Simulation summary

r²SCAN+U predicts that NaAgNi3O8 (R-3m, #166) has a formation energy of -0.69 eV per atom. r²SCAN+U gives CrMoO4 (I41md, #109) a largest atomic moment of 2.41 μB, a magnetisation of 0.73 T and a lead of parallel spins over the best other order of 22.5 meV per magnetic atom. r²SCAN+rVV10 gives ScGe3As5 (P3m1, #156) a magnetic moment of 0.00 μB per atom. r2SCAN meta-GGA gives ScRh3O6 (Pc) a volume of 10.4 Å³ per atom. r²SCAN+U predicts that Cu2Co3O4 (Pca21, #29) has a formation energy of -0.98 eV per atom. r2SCAN meta-GGA gives Sc4MnRuIn2 (P4/mmm, #123) a bulk modulus of 86 GPa. HSE06 hybrid DFT gives Cs4Ag2VPS8 (F222, #22) a volume of 33.0 Å³ per atom. HSE06 hybrid DFT predicts that MnFeF6 (C2/c, #15) has a mean altermagnetic splitting in HSE06 of 0.129 eV. r2SCAN meta-GGA gives GeSe2S (P3221) a volume of 34.8 Å³ per atom. r²SCAN+U predicts that Mg13Cd3Zn2Ni3O21 (Cm, #8) has a formation energy of -2.38 eV per atom. r2SCAN meta-GGA predicts that AlTiGeF9 (F23, #196) has a density of 2.80 g/cm³ and a cohesive energy of 4.97 eV/atom. r2SCAN meta-GGA gives the (02-21) surface of Hf2ZrNi9 (R-3m) (no spin) a surface energy of 2.39 J/m². r²SCAN+rVV10 predicts that Cr2Sn2S5 (Pc) has a density of 4.48 g/cm³, an energy above competing phases of 33 meV/atom and a cohesive energy of 4.10 eV/atom. r2SCAN meta-GGA predicts that MgGa2GeO6 (C2/c, #15) has a density of 5.30 g/cm³, an energy above competing phases of 24 meV/atom and a cohesive energy of 5.03 eV/atom. r2SCAN meta-GGA predicts that the (41-50) facet of In13P11S3 (P3, #143) (remark: may be polar) has a surface energy of 0.66 J/m². r2SCAN meta-GGA predicts that AgBI4 (P-42c, #112) has a shear modulus of 4 GPa and a Young's modulus of 11 GPa.